At the PBEsol on HSE06 geometries level, the complex formed by B on the Ga site and a native N interstitial in wurtzite gallium nitride [P63mc] (charge 0, spin 1/2, about Cs symmetry, nucleus: Ga with 4 N at 1.91 to 2.01 Å, 2.41 Å from the atom with the most spin, mean of 2 alike) (remark: the isotropic part lacks core polarization) shows an isotropic ⁶⁹Ga hyperfine coupling a of 85.0 MHz and an axial ⁶⁹Ga hyperfine coupling b (A∥ = a + 2b) of 8.92 MHz.